| crystal | symmetry | case | method | remark | electron affinity [eV] |
|---|---|---|---|---|---|
| Ga5PAs3Sb | Imm2, no. 44 | (010) face, d_slab = 8.1 Å | LDA | - | 4.09 |
| Hf3TiS5Se3 | - | neutral vacancy on the Se sublattice (site 3 of 3) in a sheet, 36 atoms/cell | HSE06 | doubtful: a missing or small moment may come from starting with too little spin, or none | 4.89 |
| Cd3Hg2S3Se2 | C2, no. 5 | (100) face, d_slab = 14.1 Å | HSEsol | - | 4.91 |
| MgCu2Se2 | R-3m, no. 166 | (11-20) face, d_slab = 3.9 Å | HSE06 | - | 3.23 |